First-principles data

r²SCAN gives BeHgSi2Sb4 [I-4] a volume of 27.3 Å³ per atom.
r²SCAN with independent particles and r²SCANh's gap, where absorption reaches 1 per μm gives Na2Ti3O7 [P21/m] (gap: own, wavelength: 546, thickness: 500) a threshold energy hν for an absorption coefficient of 1 per micron of 4.54 eV.
r²SCAN gives the (104) surface plane of SrZn2Sb2 [I4/mmm] a surface energy σ of 0.37 J m⁻².
r²SCAN gives Zr4FePt [I422] a calculated band-gap energy of 0.00 eV.
r²SCAN predicts that Sc3CoSi2 [Pnma] has a K0 of 87 GPa.
r²SCAN predicts that BiAlTeO6 [P-31c] (temperature: 300) has a κL along c at room temperature (r2SCAN-BTE) of 5.13 W/(m K).
DD-r²SCANH with spin-orbit coupling predicts that NaInSi2O6 [C2/c] has a calculated band-gap energy of 7.72 eV.
r²SCAN+rVV10 predicts that the (111) surface of BeAl2SiN4 [I-42m] (remark: may be polar) has a surface energy σ of 3.47 J m⁻².
linear response in r²SCAN gives Sc2ZnN [Cmcm] a total EPC strength of 0.35.
r²SCAN gives Rb3Tl3Bi2 [Cmcm] a K0 of 10 GPa.
Boltzmann equation in PBEsol gives ScInO3 [P63cm] (temperature: 300) a mean κL at room temperature (BTE, PBEsol) of 2.28 W/(m K), a lattice thermal conductivity along the least conductive direction at room temperature (BTE, PBEsol) of 1.86 W/(m K), a lattice thermal conductivity anisotropy κ_max/κ_min at room temperature (PBEsol, BTE) of 1.67, an average fractional linewidth Γ/ω at room temperature from the phonon BTE with PBEsol force constants of 5.85 % and a κC/(κP + κC) at room temperature (PBEsol phonon BTE) of 29.61 %.
r²SCAN gives the (111) surface of Cs2Te3 [Cmc21] a surface energy σ of 0.16 J m⁻².